Formula  Symmetry  Functional  Computed direct band gap [eV]
SbO(PO4)  C2/c  HSE06  4.84
hexagonal YAlO3  #194  HSE06  5.70